Relaxed structures from a DFT study of the aqueous cleavage of the Si-H bond of Si(SiH3)3-H (a cluster model of silicon) by water; 6 further explicit waters

They can include metastable forms and fragments. Learned potentials proposed many of the starting structures.

The reactants' complex (24 H, 7 O and 4 Si atoms, singlet), relaxed in B3LYP-D4 in a continuum of water:
35
pbc="F F F"
Si -2.911 -0.507 0.953
Si -0.589 -0.695 1.231
Si 0.031 0.478 3.166
Si 0.011 -2.949 1.479
H 0.105 -0.121 0.052
O -0.819 3.237 0.302
O 0.165 -2.368 -2.397
O 2.519 -1.43 -1.401
O -0.331 1.981 -2.14
O 1.839 2.738 0.784
O 2.284 1.261 -1.492
O -1.64 -0.34 -2.591
H -3.425 -1.467 -0.058
H -3.585 -0.792 2.248
H -3.276 0.872 0.532
H -0.559 1.843 3.18
H 1.51 0.607 3.265
H -0.457 -0.251 4.367
H -0.489 -3.766 0.341
H -0.572 -3.492 2.735
H 1.49 -3.097 1.544
H -1.411 2.769 0.91
H 0.095 3.042 0.623
H 1.651 -1.805 -1.703
H -0.259 -3.062 -1.87
H 2.638 -1.753 -0.495
H 2.394 0.273 -1.445
H -2.003 -0.27 -3.487
H -0.608 2.415 -1.3
H 2.214 2.303 1.564
H 2.067 2.154 0.021
H 3.005 1.58 -2.056
H 0.606 1.726 -1.977
H -0.508 -1.641 -2.458
H -1.182 0.528 -2.427

The products' complex (24 H, 7 O and 4 Si atoms, singlet), relaxed in B3LYP-D4 in a continuum of water:
35
pbc="F F F"
Si 2.363 -1.337 1.809
Si 1.806 -0.581 -0.35
Si 2.38 -2.212 -1.946
Si 2.919 1.435 -0.81
H 0.071 4.133 -0.509
O -1.542 -1.041 2.923
O -1.061 1.302 1.534
O -1.067 1.275 -2.373
O -3.859 -0.982 -0.626
O 0.164 -0.237 -0.422
O -3.06 1.634 -0.451
O -1.527 -2.065 0.339
H 1.999 -0.316 2.828
H 3.825 -1.595 1.895
H 1.641 -2.597 2.133
H 2.066 -1.742 -3.323
H 3.836 -2.503 -1.864
H 1.631 -3.474 -1.702
H 2.662 2.439 0.256
H 2.466 1.998 -2.11
H 4.382 1.18 -0.881
H -1.324 -0.145 2.576
H -0.792 -1.286 3.485
H -0.546 2.054 1.862
H -0.506 0.88 0.839
H -0.243 3.441 -0.544
H -0.531 2.073 -2.496
H -4.63 -1.125 -0.056
H -3.643 -0.017 -0.535
H -0.485 -0.981 -0.18
H -0.56 0.73 -1.727
H -2.471 1.632 0.335
H -2.424 1.608 -1.204
H -1.541 -1.835 1.298
H -2.399 -1.744 -0.003

An intermediate (24 H, 7 O and 4 Si atoms, singlet), relaxed in B3LYP-D4 in a continuum of water:
35
pbc="F F F"
Si 1.518 1.89 1.896
Si -0.041 0.167 1.602
Si -1.771 1.635 2.727
Si -0.264 -1.357 3.368
H -0.976 0.142 0.439
O 1.909 0.394 -1.587
O 1.193 -0.962 -3.797
O 1.089 -0.943 0.544
O -2.197 0.463 -2.187
O -0.266 -2.873 -0.629
O -0.138 2.185 -1.923
O -1.029 -1.741 -2.773
H 1.611 2.24 3.343
H 2.909 1.604 1.432
H 1.086 3.129 1.186
H -1.536 2.212 4.098
H -2.116 2.85 1.905
H -3.108 0.956 2.877
H 0.686 -2.511 3.362
H -1.634 -1.947 3.379
H -0.089 -0.662 4.676
H 2.806 0.723 -1.428
H 0.657 1.605 -1.816
H 1.582 -0.482 -3.018
H 1.801 -1.694 -3.985
H 1.652 -0.132 -0.769
H 1.864 -1.285 1.017
H -2.595 0.399 -1.304
H -1.52 -0.869 -2.526
H -0.997 -3.113 -0.038
H 0.262 -2.167 -0.138
H 0.025 2.696 -2.73
H -1.462 1.13 -2.089
H -0.764 -2.215 -1.889
H -0.148 -1.466 -3.225
